{"formula": "zinc-blende AlAs", "sg": "F-43m", "case": "interstitial boron, q = +1, n_def = 1 × 10²⁰ cm⁻³, no scattering by free carriers", "xc": "HSE06 (partly with r2SCAN force constants) + T-matrix and Boltzmann transport", "remark": "the same calculation in r2SCAN missed its lab check on dopants that give free carriers; the defect's scattering is probably a little low; from a small supercell, whose images affect the defect strongly", "mean phonon scattering rate at 0.5 THz due solely to defect-induced IFC changes [ns⁻¹]": 0.060, "mean phonon scattering rate at 1 THz due solely to defect-induced IFC changes [ns⁻¹]": 1.5, "mean phonon scattering rate at 1.5 THz due solely to defect-induced IFC changes [ns⁻¹]": 23, "mean phonon scattering rate at 2 THz due solely to defect-induced IFC changes [ns⁻¹]": 180, "mean phonon scattering rate at 3 THz due solely to defect-induced IFC changes [ns⁻¹]": 66, "mean phonon scattering rate at 4 THz due solely to defect-induced IFC changes [ns⁻¹]": 57}